DFT results

Q: What does r2SCAN+D3(BJ) give for ordered TiPtS0.5Se3.5 (No. 156)?
A: The density of states within about 0.4 eV of the Fermi level is 0.307 states/eV per atom.

Q: What does OFR2 give for Al_{Zn} in ordered Mg0.5Zn0.5Sc (No. 99) (site fraction 1/8)?
A: The density of states within about 0.4 eV of the Fermi level is 0.924 states/eV per atom.

Q: What does DFT (r2SCAN) give for Cr_{Fe} in GaCo2Fe (No. 225) (25% Cr substitution)?
A: The density of states within about 0.4 eV of the Fermi level is 0.512 states/eV per atom, the spin polarisation near the Fermi level is 16.46 %, the net spin moment of the cell is 18.43 μB and the largest spin moment on one atom is 2.887 μB.

Q: What does optPBE-vdW give for neutral Ti_{W} in Ru4WTi5 (No. 123) (simulation box of 40 atoms)?
A: The density of states within about 0.4 eV of the Fermi level is 0.539 states/eV per atom.

Task: estimate the optB88-vdW result for In_{Mg} in AlRh2Mg (No. 123) (site fraction 1/8).
Answer: density of states within about 0.4 eV of the Fermi level 0.285 states/eV per atom

Task: estimate the DFT (r2SCAN) result for O_{C} (next to 4 Hf and 2 Zr) in Zr2HfC3 (No. 139) (site fraction 1/15).
Answer: density of states within about 0.4 eV of the Fermi level 0.150 states/eV per atom

Task: estimate the r2SCAN+D3(BJ)-ATM result for neutral V_{Mg} (8-fold site) in AgY5Mg4 (No. 123) (simulation box of 40 atoms).
Answer: density of states within about 0.4 eV of the Fermi level 0.956 states/eV per atom

Task: estimate the rVV10 result for Ga_{Re} (next to 4 S and 2 Se) in ReMoS3Se (No. 25) (site fraction 1/4).
Answer: density of states within about 0.4 eV of the Fermi level 0.479 states/eV per atom

Task: estimate the hybrid DFT (HSE06) result for Al8AgCuRh2 (No. 2) (remark: doubtful).
Answer: density of states within about 0.4 eV of the Fermi level 0.209 states/eV per atom

Task: estimate the TASK result for Co4YLa (No. 47).
Answer: density of states within about 0.4 eV of the Fermi level 0.612 states/eV per atom, spin polarisation near the Fermi level -33.00 % and largest spin moment on one atom 1.559 μB

Q: What does N12 give for Cu_{Mg} in Ga5Mg2 (No. 139) (site fraction 1/12)?
A: The density of states within about 0.4 eV of the Fermi level is 0.290 states/eV per atom.

Q: What does DFT-PBEsol give for Cu_{Pd} (13-fold site) in Pd3Ge (No. 140) (site fraction 1/24)?
A: The density of states within about 0.4 eV of the Fermi level is 0.289 states/eV per atom.

Q: What does HISS give for neutral V_{Zn} (next to 3 Pd and 9 Zn) in Zn5Pd (No. 189) (simulation box of 36 atoms)?
A: The density of states within about 0.4 eV of the Fermi level is 0.230 states/eV per atom.

Q: What does hybrid DFT (HSE06) give for Cu substituting for Ir in IrPt (P4/nmm) (1 in 16) (remark: doubtful: the average over energy may be far from the value at the Fermi level itself, and can even change the other way)?
A: The density of states within about 0.4 eV of the Fermi level is 0.750 states/eV per atom.

Q: What does DFT-PBEsol give for Co_{Ru} in GaIr6Ru (No. 123) (site fraction 1/4)?
A: The density of states within about 0.4 eV of the Fermi level is 0.787 states/eV per atom, the spin polarisation near the Fermi level is 2.76 %, the net spin moment of the cell is 1.766 μB and the largest spin moment on one atom is 1.436 μB.

Task: estimate the r2SCAN+SOC result for In substituting for Mg (4-fold site) in Mg9Si5 (P63/m) (1 in 18).
Answer: density of states within about 0.4 eV of the Fermi level 0.208 states/eV per atom